Crystal	Symmetry	Functional	Remark	min. optical phonon freq. at Γ (imag. as negative) [cm-1]
Zr2TiNi	P4mm	EAM (force field)	doubtful: it relaxed to a cell whose proportions differ from the given one's by over 8%	123.4
tetragonal Hf-Ru-Ir compound Hf3Ru2Ir	P4/mmm	PET-OMat-S (machine-learned potential)	-	67.60
MgPb4Se5	C2/m	DFT-PBEsol	-	41.34
PtNiAl3	P3m1	PET-OMat-S (machine-learned potential)	-	142.1
tetragonal CdCu2SiS4	I-42m	PET-MAD-S 1.6 (machine-learned potential)	-	54.56
hexagonal AlV4C2P	P-6m2	DFT-PBEsol	-	140.2
Co2PtNi2	I4/mmm	DFT-PBEsol	-	100.4
hexagonal Ba-Pd-In compound BaPdIn	P-62m	DFT-PBEsol	-	48.91